Computed values

1. Pca2₁ ZrO2 with 6.25% Gd on cation sites, compensated by vacancies on 1.56% of O sites, (001) film at -3% biaxial strain, one quasi-random Zr30Gd2O63 cell, uniform polarization reversal with oxygen crossing the cation planes, through Pbcm: DFT (PBEsol) (remark: the same calculation in r2SCAN+rVV10 missed its lab check; real films switch at far lower fields) intrinsic E_c from the steepest slope of the path (forward) 18.6 MV/cm, ideal coercive field from the steepest point of the switching energy profile, backward 15.5 MV/cm
2. wurtzite GaN doped with 16.7% B on the cation sites, stress-free, one quasi-random Ga40B8N48 cell, uniform polarization reversal through the layered hexagonal structure: r²SCAN+rVV10 (remark: this method missed its lab check; real films switch at far lower fields) intrinsic E_c from the steepest slope of the path (forward) 36.7 MV/cm, ideal coercive field from the steepest point of the switching energy profile, backward 35.3 MV/cm
3. wurtzite AlN doped with 8.33% In on the cation sites, (0001) film at -3% biaxial strain, one quasi-random Al44In4N48 cell, uniform polarization reversal through the layered hexagonal structure: r2SCAN meta-GGA (remark: the same calculation in r2SCAN+rVV10 missed its lab check; real films switch at far lower fields) intrinsic E_c from the steepest slope of the path (forward) 59.8 MV/cm, ideal coercive field from the steepest point of the switching energy profile, backward 57.8 MV/cm
4. Pca2₁ ZrO2 with Ce on 6.25% of cation sites, the dopants filling neighbouring cation planes one after another along b, stress-free, Zr30Ce2O64 cell, uniform polarization reversal with the polar and spacer layers swapping roles: r2SCAN meta-GGA (remark: the same calculation in r2SCAN+rVV10 missed its lab check; real films switch at far lower fields) intrinsic E_c from the steepest slope of the path (forward) 8.8 MV/cm, ideal coercive field from the steepest point of the switching energy profile, backward 9.0 MV/cm
5. wurtzite GaN alloyed with Ca and Ta at 33.3% and 16.7% of the cation sites, respectively, stress-free, one quasi-random Ga24Ca16Ta8N48 cell, uniform polarization reversal through the layered hexagonal structure: r2SCAN meta-GGA (remark: the same calculation in r2SCAN+rVV10 missed its lab check; real films switch at far lower fields) intrinsic E_c from the steepest slope of the path (forward) 15.9 MV/cm, ideal coercive field from the steepest point of the switching energy profile, backward 17.8 MV/cm
6. polar orthorhombic (Pca21) ZrO2 with Sc on 6.25% of the cation sites and compensating vacancies on 1.56% of the O sites, (111) film at -1% biaxial strain, one quasi-random Zr30Sc2O63 cell, uniform polarization reversal with oxygen crossing the cation planes, through Pbcm: r²SCAN+rVV10 (remark: this method missed its lab check; real films switch at far lower fields) intrinsic E_c from the steepest slope of the path (forward) 14.6 MV/cm, ideal coercive field from the steepest point of the switching energy profile, backward 13.9 MV/cm
7. Pca2₁ HfO2 with 3.12% Ba on cation sites, compensated by vacancies on 1.56% of O sites, (001) film at -3% biaxial strain, one quasi-random Hf31BaO63 cell, uniform polarization reversal with oxygen crossing the cation planes, through Pbcm: r2SCAN meta-GGA (remark: the same calculation in r2SCAN+rVV10 missed its lab check; real films switch at far lower fields) intrinsic E_c from the steepest slope of the path (forward) 21.6 MV/cm, ideal coercive field from the steepest point of the switching energy profile, backward 19.4 MV/cm
8. polar orthorhombic (Pca21) HfO2 with Al on 6.25% of the cation sites, Si on 3.12% of the cation sites and compensating vacancies on 1.56% of the O sites, stress-free, one quasi-random Hf29Al2SiO63 cell, uniform polarization reversal through the tetragonal structure: r²SCAN+rVV10 (remark: this method missed its lab check; the tetragonal structure is distorted; real films switch at far lower fields) intrinsic E_c from the steepest slope of the path (forward) 15.8 MV/cm, ideal coercive field from the steepest point of the switching energy profile, backward 6.7 MV/cm
9. Pca2₁ Hf0.5Zr0.5O2 with 6.25% Gd on cation sites, compensated by vacancies on 1.56% of O sites, (111) film at +1% biaxial strain, one quasi-random Hf15Zr15Gd2O63 cell, uniform polarization reversal with oxygen crossing the cation planes, through Pbcm: r²SCAN+rVV10 (remark: this method missed its lab check; real films switch at far lower fields) intrinsic E_c from the steepest slope of the path (forward) 18.0 MV/cm, ideal coercive field from the steepest point of the switching energy profile, backward 16.8 MV/cm
10. Pca2₁ Hf0.5Zr0.5O2 with 3.12% Ca on cation sites, compensated by vacancies on 1.56% of O sites, (001) film at +2% biaxial strain, one quasi-random Zr16Hf15CaO63 cell, uniform polarization reversal with oxygen crossing the cation planes, through Pbcm: r²SCAN+rVV10 (remark: this method missed its lab check; real films switch at far lower fields) intrinsic E_c from the steepest slope of the path (forward) 16.1 MV/cm, ideal coercive field from the steepest point of the switching energy profile, backward 16.0 MV/cm
11. polar orthorhombic (Pca21) ZrO2 with Cd on 6.25% of the cation sites and compensating vacancies on 3.12% of the O sites, stress-free, one quasi-random Zr30Cd2O62 cell, uniform polarization reversal through the tetragonal structure: DFT-LDA (remark: the same calculation in r2SCAN+rVV10 missed its lab check; real films switch at far lower fields) intrinsic E_c from the steepest slope of the path (forward) 6.8 MV/cm, ideal coercive field from the steepest point of the switching energy profile, backward 5.6 MV/cm
12. wurtzite AlN doped with 16.7% Y on the cation sites, (0001) film at +2% biaxial strain, one quasi-random Al40Y8N48 cell, uniform polarization reversal through the layered hexagonal structure: DFT-LDA (remark: the same calculation in r2SCAN+rVV10 missed its lab check; real films switch at far lower fields) intrinsic E_c from the steepest slope of the path (forward) 23.2 MV/cm, ideal coercive field from the steepest point of the switching energy profile, backward 23.3 MV/cm
13. wurtzite AlN doped with 25% Sc on the cation sites, (0001) film at +2% biaxial strain, one quasi-random Al36Sc12N48 cell, uniform polarization reversal through the layered hexagonal structure: r²SCAN+rVV10 (remark: this method missed its lab check; real films switch at far lower fields) intrinsic E_c from the steepest slope of the path (forward) 18.0 MV/cm, ideal coercive field from the steepest point of the switching energy profile, backward 17.5 MV/cm
14. wurtzite AlN alloyed with Ca and Ta at 8.33% and 4.17% of the cation sites, respectively, stress-free, one quasi-random Al42Ca4Ta2N48 cell, uniform polarization reversal through the layered hexagonal structure: r²SCAN+rVV10 (remark: this method missed its lab check; real films switch at far lower fields) intrinsic E_c from the steepest slope of the path (forward) 24.7 MV/cm, ideal coercive field from the steepest point of the switching energy profile, backward 25.0 MV/cm
15. Pca2₁ ZrO2 with 3.12% Ba on cation sites, compensated by vacancies on 1.56% of O sites, (001) film at -1% biaxial strain, one quasi-random Zr31BaO63 cell, uniform polarization reversal with the polar and spacer layers swapping roles: r2SCAN meta-GGA (remark: the same calculation in r2SCAN+rVV10 missed its lab check; real films switch at far lower fields) intrinsic E_c from the steepest slope of the path (forward) 9.9 MV/cm, ideal coercive field from the steepest point of the switching energy profile, backward 7.6 MV/cm
16. polar orthorhombic (Pca21) Hf0.5Zr0.5O2 with Ce on 6.25% of the cation sites, (001) film at +1% biaxial strain, one quasi-random Hf15Zr15Ce2O64 cell, uniform polarization reversal through the tetragonal structure: r²SCAN+rVV10 (remark: this method missed its lab check; the tetragonal structure is no minimum here, so the path may pass by others; real films switch at far lower fields) intrinsic E_c from the steepest slope of the path (forward) 11.8 MV/cm, ideal coercive field from the steepest point of the switching energy profile, backward 11.7 MV/cm
17. HfO2 (Pca2₁), (011) film at -1% biaxial strain, uniform polarization reversal with the polar and spacer layers swapping roles: DFT (PBEsol) (remark: the same calculation in r2SCAN+rVV10 missed its lab check; real films switch at far lower fields) intrinsic E_c from the steepest slope of the path (forward) 18.8 MV/cm, ideal coercive field from the steepest point of the switching energy profile, backward 18.7 MV/cm
18. La,Gd-codoped polar orthorhombic (Pca2_1) HfO2 with La on 6.25% and Gd on 6.25% of the cation sites and compensating vacancies on 3.12% of the O sites, stress-free, one quasi-random Hf28La2Gd2O62 cell, uniform polarization reversal through the tetragonal structure: DFT-LDA (remark: the same calculation in r2SCAN+rVV10 missed its lab check; includes an atom's hop to another site; real films switch at far lower fields) intrinsic E_c from the steepest slope of the path (forward) 7.2 MV/cm, ideal coercive field from the steepest point of the switching energy profile, backward 6.7 MV/cm
19. wurtzite GaN doped with 16.7% Lu on the cation sites, (0001) film at +1% biaxial strain, one quasi-random Ga40Lu8N48 cell, uniform polarization reversal through the layered hexagonal structure: r²SCAN+rVV10 (remark: this method missed its lab check; real films switch at far lower fields) intrinsic E_c from the steepest slope of the path (forward) 33.3 MV/cm, ideal coercive field from the steepest point of the switching energy profile, backward 33.6 MV/cm
20. Pca2₁ Hf0.5Zr0.5O2 with 12.5% Lu on cation sites, compensated by vacancies on 3.12% of O sites, stress-free, one quasi-random Hf14Zr14Lu4O62 cell, uniform polarization reversal with oxygen crossing the cation planes, through Pbcm: r2SCAN meta-GGA (remark: the same calculation in r2SCAN+rVV10 missed its lab check; real films switch at far lower fields) intrinsic E_c from the steepest slope of the path (forward) 23.9 MV/cm, ideal coercive field from the steepest point of the switching energy profile, backward 30.6 MV/cm
21. La,Gd-codoped polar orthorhombic (Pca2_1) HfO2 with La on 3.12% and Gd on 3.12% of the cation sites and compensating vacancies on 1.56% of the O sites, stress-free, one quasi-random Hf30LaGdO63 cell, uniform polarization reversal with the polar and spacer layers swapping roles: r2SCAN meta-GGA (remark: the same calculation in r2SCAN+rVV10 missed its lab check; another path to the same state is lower; real films switch at far lower fields) intrinsic E_c from the steepest slope of the path (forward) 13.4 MV/cm, ideal coercive field from the steepest point of the switching energy profile, backward 11.8 MV/cm
22. wurtzite AlN doped with 33.3% Lu on the cation sites, (0001) film at -1% biaxial strain, one quasi-random Al32Lu16N48 cell, uniform polarization reversal through the layered hexagonal structure: r2SCAN meta-GGA (remark: the same calculation in r2SCAN+rVV10 missed its lab check; real films switch at far lower fields) intrinsic E_c from the steepest slope of the path (forward) 32.6 MV/cm, ideal coercive field from the steepest point of the switching energy profile, backward 32.6 MV/cm
23. Pca2₁ HfO2 with 3.12% Ca on cation sites, compensated by vacancies on 1.56% of O sites, (111) film at +1% biaxial strain, one quasi-random Hf31CaO63 cell, uniform polarization reversal with the polar and spacer layers swapping roles: r2SCAN meta-GGA (remark: the same calculation in r2SCAN+rVV10 missed its lab check; another path to the same state is lower; real films switch at far lower fields) intrinsic E_c from the steepest slope of the path (forward) 12.5 MV/cm, ideal coercive field from the steepest point of the switching energy profile, backward 10.9 MV/cm
24. polar orthorhombic (Pca21) HfO2 with Y on 6.25% of the cation sites, Si on 3.12% of the cation sites and compensating vacancies on 1.56% of the O sites, stress-free, one quasi-random Hf29Y2SiO63 cell, uniform polarization reversal with oxygen crossing the cation planes, through Pbcm: r²SCAN+rVV10 (remark: this method missed its lab check; real films switch at far lower fields) intrinsic E_c from the steepest slope of the path (forward) 20.5 MV/cm, ideal coercive field from the steepest point of the switching energy profile, backward 22.2 MV/cm